DFT results

| Compound | Space group | Case | Functional | Remark | Isotropic ¹⁷O hyperfine constant A_iso [MHz] | Anisotropic ¹⁷O hyperfine coupling constant b (A∥ = a + 2b) [MHz] | ¹⁷O NQCC [MHz] | Spin density integrated over the atom's Voronoi cell [electrons] |
|---|---|---|---|---|---|---|---|---|
| HfO2 | Pca21 | interstitial O next to interstitial O, charge +1, spin 1/2, about C1 symmetry, nucleus: O with 3 Hf at 2.06 to 2.18 Å, 3.36 Å from the atom with the most spin | DD-PBE0 on HSE06 geometries | this charge is never the stable one; the electron may be partly the host's own | -3.67 | -3.59 | 1.66 | 0.020 |